Calculated properties

tetragonal In4P3Sb [I-42m] by DFT-PBE (remark: doubtful: the gap is so narrow that the bands may be inverted) → CBM effective mass 0.02 mₑ